Substitutional carbon on the nitrogen site next to substitutional gallium on the aluminum site in wurtzite AlN (P6_3mc) (charge 0, spin 1/2, about C1 symmetry, nucleus: N with 4 Al at 1.89 to 1.92 Å, 3.01 Å from the atom with the most spin) was studied in DD-PBE0 on HSE06 geometries, where its isotropic ¹⁴N hyperfine coupling a equals 6.83 MHz, its axial ¹⁴N hyperfine coupling b (A∥ = a + 2b) equals 3.20 MHz, its quadrupole coupling eQVzz/h of ¹⁴N equals 0.32 MHz and its net spin on the atom (in its Voronoi cell) equals 0.058 electrons.